DFT results

We ran rev-vdW-DF2 on MoCl5* → MoCl4* + Cl* on Mo(110) precovered with 7.1 CH3/nm² (1.12 nm² cell) (remark: the layer rearranges into a higher form than its reference, and a lower one may exist) and found that its Mo-Cl distance in the transition state (breaking bond) is 3.23 Å, its magnitude of the transition state's imaginary frequency (rigid slab) is 29 cm-1, its net Bader charge on the adsorbate in the transition state is -1.57 e and its zero-point correction to the forward barrier is -0.01 eV.
When Cl loss from MoO2Cl* to give MoO2* and Cl* on the Si-terminated (10-11) facet of hexagonal-phase MoSi2 is calculated with rev-vdW-DF2, the Mo-Cl distance in the transition state (breaking bond) is 3.30 Å, the magnitude of the transition state's imaginary frequency (rigid slab) is 87 cm-1, the net Bader charge on the adsorbate in the transition state is -2.41 e and the zero-point correction to the forward barrier is -0.01 eV.